First-principles data

## reaction of HCl with Al(OH)F(H₂O)–OAl(OH)₂(H₂O) (model compound for Al₂O₃) that cleaves the Al–O linkage in aqueous solution, 3 further explicit waters, etchant at 1 mol/L, its parts already together, a path on which the metal first binds the new group
ωB97M-V/SMD//B3LYP-D4 results
remark: this method missed its lab check; includes the metal's uptake of water; the metal may hold too few waters; forms with a further bridge, which can be much lower, were left out
ΔGRC relative to isolated reactants (T = 25 °C): -69.5 kJ mol⁻¹
relative Gibbs energy of TS1 (Al-Cl formation, 25 °C, separated reactants taken as zero): -23.4 kJ mol⁻¹
Gibbs free energy of the intermediate (bond intact, new non-water ligand on the metal) relative to the separated reactants at 25 °C: -57.5 kJ mol⁻¹
ΔG(isolated reactants → transition state 2) for cleavage of the Al–O bond at 25 °C: 4.5 kJ mol⁻¹
ΔG(separated reactants → product complex) at 25 °C: -39.7 kJ mol⁻¹

## aqueous cleavage of the Ti-N bond of Ti(NH2)3-NHTi(NH2)3 (a cluster model of a nitrogen-rich nitride of Ti) by OH⁻, 3 further explicit waters, etchant at 1 mol/L, hydrolysis
r2SCAN-D4/SMD//B3LYP-D4 results
remark: this method missed its lab check; includes the metal's uptake of water; the metal may hold too few waters; forms with a further bridge, which can be much lower, were left out
ΔGRC relative to isolated reactants (T = 25 °C): -309.8 kJ mol⁻¹
activation free energy ΔG‡ for breaking the Ti-N bond at 25 °C (referenced to infinitely separated reactants): -281.6 kJ mol⁻¹
ΔG(separated reactants → product complex) at 25 °C: -301.1 kJ mol⁻¹

## Si–Si scission by F⁻(aq) at SiHF-Si in a Si(100) cluster model (edge site, H-terminated Si10 cage), 3 further explicit waters, etchant at 1 mol/L, associative path
LC-ωPBE-D3(BJ)/SMD//B3LYP-D4 results
remark: this method missed its lab check
ΔGRC relative to isolated reactants (T = 25 °C): 37.2 kJ mol⁻¹
relative Gibbs energy of intermediate 1 (adduct, 25 °C, separated reactants = 0): 11.1 kJ mol⁻¹
second-intermediate free energy referenced to the free reactants (bond broken, entering group bonded to the centre, 25 °C): 66.9 kJ mol⁻¹
ΔG(isolated reactants → TS3) at 25 °C with the Si-O bond forming in TS3: 78.9 kJ mol⁻¹
INT3 free energy at 25 °C referenced to infinitely separated reactants (after bond scission, with a new group on the reaction center): 70.5 kJ mol⁻¹
G_rel of the 4th TS (H transfer, 25 °C, zero at separated reactants): 71.4 kJ mol⁻¹

## rupture of the Si–N linkage of Si(NH₂)₃–NHSiH₃ (a molecular model of silicon nitride) by H₃PO₄ and H₃O⁺ acting together in water, 3 further explicit waters, etchant at 1 mol/L, its parts already together, associative path
ωB97M-V/SMD//B3LYP-D4 results
remark: this method missed its lab check
ΔGRC relative to isolated reactants (T = 25 °C): -44.1 kJ mol⁻¹
relative Gibbs energy of TS1 (Si-O formation, 25 °C, separated reactants taken as zero): -31.8 kJ mol⁻¹
relative Gibbs energy of intermediate 1 (adduct, 25 °C, separated reactants = 0): -108.1 kJ mol⁻¹
Gibbs energy ΔG of transition state 2 (transfer of hydrogen) relative to the infinitely separated reactants at 25 °C: -86.9 kJ mol⁻¹
Gibbs energy ΔG of the 2nd intermediate (addition complex) relative to the infinitely separated reactants at 25 °C: -102.2 kJ mol⁻¹
ΔG(isolated reactants → TS3) at 25 °C with the Si-O bond forming in TS3: -79.2 kJ mol⁻¹